First-principles data

Pd2Ni5 [C2/m], (100)-oriented surface, 4.0 Å thick; MEAM (force field); specific surface energy 1.90 J m⁻²
ordered In0.25Ga0.75Sb [R3m], (11-20)-oriented surface, 8.9 Å thick; DFT-PBE; specific surface energy 0.37 J m⁻²
TaW2 [Fmmm], (001)-oriented surface, 6.8 Å thick; DFT-r2SCAN (remark: doubtful: it includes the strain energy of another functional's geometry); specific surface energy 3.61 J m⁻²
Sc2In2AlN5 [Imm2], (010) surface, 4.5 Å film; SevenNet-0 (machine-learned potential); specific surface energy 0.71 J m⁻²
CoNi2Si6 [Immm], (100)-oriented surface, 3.8 Å thick; DFT-PBE; specific surface energy 1.39 J m⁻²
FeAs2 [Pnnm], (100) surface, 13.1 Å film; rev-vdW-DF2 (remark: doubtful); specific surface energy 2.26 J m⁻²
ordered In0.5Ga0.5N [Cm], (010)-oriented surface, 5.0 Å thick; PW91 (remark: doubtful: it includes the strain energy of another functional's geometry); specific surface energy 1.47 J m⁻²
Ca3H2I4 [I4/mmm], (100)-oriented surface, 4.5 Å thick; DFT-r2SCAN; specific surface energy 0.23 J m⁻²